## Rb6Ag3Cr3SeCl17 (P1)
DFT-HSE06 results
remark: doubtful
theoretical widest gap near the Fermi level: 1.383 eV
theoretical gap between filled and empty levels: 1.383 eV
largest spin moment on one atom: 3.011 μB

## Ga$_{2}$Se$_{5}$ (I4/m, tetragonal), Zn-on-Ga substitution, site fraction 1/8
DFT-PBEsol results
theoretical widest gap near the Fermi level: 1.666 eV
theoretical gap between filled and empty levels: 0.000 eV

## Sr2AlNbO6 (Fm-3m), Hg substituting for Al, 1 in 4
DD-RSH-CAM results
remark: doubtful
theoretical widest gap near the Fermi level: 2.889 eV
net spin moment of the cell: 1 μB
largest spin moment on one atom: 0.263 μB

## Hf$_{2}$NaN$_{3}$ (P$\bar{3}$m1, trigonal)
DFT-HSE06 results
theoretical widest gap near the Fermi level: 2.970 eV
theoretical gap between filled and empty levels: 2.970 eV

## enargite-type Cu$_{3}$PS$_{4}$, I-on-S substitution (site 2 of 3), I doping level: 6.25%
HSE12 results
theoretical widest gap near the Fermi level: 1.157 eV
theoretical gap between filled and empty levels: 1.157 eV
net spin moment of the cell: 1 μB
largest spin moment on one atom: 0.233 μB

## CdZn6Se7 (R3m), neutral Se vacancy (site 4 of 7), 42-atom cell
HISS results
theoretical widest gap near the Fermi level: 2.165 eV
theoretical gap between filled and empty levels: 2.165 eV

## palmierite-type Nb$_{2}$Ba$_{3}$O$_{8}$, Hf-on-Ba substitution (4-fold site), site fraction 1/6
r2SCAN+D3(BJ) results
theoretical widest gap near the Fermi level: 3.110 eV
theoretical gap between filled and empty levels: 0.000 eV

## Cd3Zn5Se4Te4 (Cm), Li substituting for Cd (site 1 of 3), 1 in 9
HSE12 results
remark: doubtful: the run may have ended in a false, metastable or unconverged electronic or spin state
theoretical widest gap near the Fermi level: 0.933 eV
theoretical gap between filled and empty levels: 0.000 eV
net spin moment of the cell: 0.000 μB
largest spin moment on one atom: 0.061 μB